Computed values

FeO2 (Pca2_1, no. 29)
functional: r2SCAN+U
total magnetic moment per atom: 0.00 Bohr magnetons per atom

CuMg2O2Cl2 (I4/mmm, no. 139)
functional: r²SCAN
total magnetic moment per atom: 0.00 Bohr magnetons per atom

ScSn2F7 (Cmcm)
functional: r2SCAN+rVV10
total magnetic moment per atom: 0.00 Bohr magnetons per atom

Ti3HgN (Pm-3m)
functional: PBEsol
remark: the magnetic order is undecided
total magnetic moment per atom: 0.13 Bohr magnetons per atom

FeOsO4 (P2_1/c, no. 14)
functional: r2SCAN+U
total magnetic moment per atom: 0.00 Bohr magnetons per atom

Zr2Ni2Sn (P4_2/mnm, no. 136)
functional: r²SCAN
total magnetic moment per atom: 0.00 Bohr magnetons per atom

Li3Sb5O13 (R3)
functional: PBEsol
total magnetic moment per atom: 0.00 Bohr magnetons per atom

RbK2CrO4 (I-42m, no. 121)
functional: r2SCAN+U
remark: the magnetic order is undecided
total magnetic moment per atom: 0.00 Bohr magnetons per atom

LiNbO3-type PbNiO3
functional: r2SCAN+U+rVV10
total magnetic moment per atom: 0.00 Bohr magnetons per atom

Li4Mn2Sb3 (Cmc21)
functional: r²SCAN
total magnetic moment per atom: 1.00 Bohr magnetons per atom

LaCu12Be (Fm-3c)
functional: r2SCAN+rVV10
total magnetic moment per atom: 0.00 Bohr magnetons per atom

LiGeSbO5 (P-1, no. 2)
functional: r²SCAN
total magnetic moment per atom: 0.00 Bohr magnetons per atom

Na2C2O4 (P21/c)
functional: HSE06
total magnetic moment per atom: 0.00 Bohr magnetons per atom

Cs4Na2Tl2Pb7 (P1, no. 1)
functional: r²SCAN
total magnetic moment per atom: 0.00 Bohr magnetons per atom

Ba3Al2Si3 (P-62m, no. 189)
functional: PBE
total magnetic moment per atom: 0.00 Bohr magnetons per atom

Ag2AlBS4 (Pc, no. 7)
functional: r²SCAN
total magnetic moment per atom: 0.00 Bohr magnetons per atom